Calculations on O-site F in amorphous In-Zn mixed oxide ([In]:[Zn] = 5:1) (O site, d(In–O) = 2.04, 2.11, 2.15 Å in the defect-free cell, E<sub>F</sub> = E<sub>CBM</sub>, chemical potentials from ½F<sub>2</sub> and ½O<sub>2</sub>) with r2SCAN (remark: a learned potential made the glass; not checked against measurements; one site in one model; in a larger cell the conduction band may take its electrons; includes a lasting rearrangement of the glass) yield a formation energy (charge -1) of 1.98 eV. With HSE06 on r2SCAN geometries, we obtain for an O atom (bonded to 2 In and 2 Zn at 1.99 to 2.18 Å) in amorphous phase of In-Ga-Zn-O with 2:1:2 cation stoichiometry (defect-free quenched configuration #1) (remark: such values missed their lab check; a learned potential made the glass) a quadrupole coupling C_Q of ¹⁷O of -2.44 MHz. With rev-vdW-DF2//r2SCAN+rVV10, we obtain for the reaction HfCl4 → HfCl3* + Cl* at a full inhibitor layer of (dimethylamino)trimethylsilane (bound by SiMe3(NMe2) → SiC4H12N* + CH3*; 0.9 per nm²) on bare noncrystalline Al<sub>2</sub>O<sub>3</sub> (slab cell with a surface area of 1.11 nm²) (remark: not checked against measurements; in the adsorbed product the ligand only bridges to the surface; one patch of a glass that a learned potential made) a reaction energy (from the separated reactants to the adsorbed products) of -1.52 eV. With r2SCAN+rVV10, we obtain for ZrO<sub>2</sub> (Pca2₁) doped with Sn at 25% of the cation sublattice (zero stress, one Zr<sub>24</sub>Sn<sub>8</sub>O<sub>64</sub> special quasirandom structure (SQS)) (remark: not checked against measurements; uncertain, as one strain is very soft) a Hill bulk modulus of 110 GPa and a Hill shear modulus of 85 GPa. With r2SCAN, we obtain for Na replacing Zn at the coherent twin interface with (111) twin plane in ZnSe (F-43m) (twinned by rotation, not reflection, net charge -1) a Bader charge of Na (on the site nearest the fault plane) of 0.82 e, a distance from Na to its nearest atom (on the site nearest the fault plane) of 2.667 Å, a Bader charge of Na (far from the fault) of 0.82 e and a distance from Na to its nearest atom (far from the fault) of 2.664 Å. Calculations on a B atom occupying a Mg lattice site (BMg) in MgO (Fm-3m) (charge 0, spin 1/2, about C3v symmetry, nucleus: Mg with 6 O at 2.03 to 2.12 Å and 1 B at 2.53 Å, 2.53 Å from the atom with the most spin, mean of 3 alike) with PBEsol on HSE06 geometries (remark: the isotropic part lacks core polarization) yield an isotropic ²⁵Mg hyperfine coupling a of -6.46 MHz and an axial ²⁵Mg hyperfine coupling b (A∥ = a + 2b) of -0.13 MHz. With r2SCAN+rVV10, we obtain for monoclinic (P21/c) ZrO2 (clamped to the polar phase's (111) plane at +1% biaxial strain, in its own lowest orientation) an effective coordination number of Zr of 6.7, a mean bond length of Zr of 2.136 Å, an effective coordination number of O of 3.4 and a mean bond length of O of 2.132 Å. Calculations on the reaction MoOF4 → MoOF3* + F* on a-Si<sub>3</sub>N<sub>4</sub> with 4.3 NH<sub>2</sub>/nm² and 4.3 NH/nm² (1.16 nm² surface unit cell, gas-phase pressure of 10 Pa) with transition-state theory on optB88-vdW//r2SCAN+rVV10 (remark: r2SCAN+rVV10 missed its lab check on sticking probabilities; an electron probably moves on adsorption; its edge-sharing tetrahedra may be unusually reactive; one patch of a glass that a learned potential made; the slab has a lower form; with estimated vibrations) yield a log10 of the rate constant of the reaction from the adsorbed state in s⁻¹ (250 °C) of 2.2.